Simulation summary

[PBEsol] GaAuPAs(11-20) surface (R3m), d_slab = 5.8 Å: ionisation energy = 5.08 eV
[PET-OMAD-S+D3(BJ) (machine-learned potential)] Mo2W2Te3SSe4 (Pm): incompressibility = 72 GPa
[PET-MAD-S 1.6 (machine-learned potential)] Al4AsP2Sb (Amm2): average volume per atom = 23.2 A^3/atom
[PBE] Au2Na (Fd-3m), neutral Na vacancy, cell size N_atoms = 24: D(E) averaged from about 0.4 eV below to about 0.4 eV above EF = 0.263 states/eV per atom
[PBE+D2] MoNbN2(11-20) surface (P-6m2), d_slab = 8.8 Å: theoretical energy gap = 0.00 eV
[PET-MAD-S 1.6+D3(BJ) (machine-learned potential)] Sn4Zr3HfS16 (P2/m): incompressibility = 45 GPa
[HSE06] zinc-blende CuCl(110) surface, d_slab = 5.6 Å: ionisation energy = 6.48 eV
[PBEsol] Al6TaTi (Cmmm), neutral Al vacancy (site 2 of 3), cell size N_atoms = 32: average outward breathing displacement of the defect's nearest neighbours = -0.046 Å, max. displacement of host atoms = 0.155 Å